Computed values

3C-SiC:Al (F-43m, [Al] = 1.5×10²¹ cm⁻³, 3.12% of Si sites), periodically repeated neutral dopants, lattice constants fixed at the undoped r2SCAN values, no SOC | TASK on r2SCAN geometries (remark: not checked against measurements) | number of free holes per dopant: 1